Calculated properties

Calculations on amorphous Si79Ti16Mg5 oxide with DFT-r2SCAN (remark: a learned potential made the glass) yield an ε(0) of 4.71.
With DFT-r2SCAN, we obtain for amorphous InGeTe (atomic ratio In:Ge:Te = 14:50:36) (remark: a learned potential made the glass) an ε(0) of 27.5.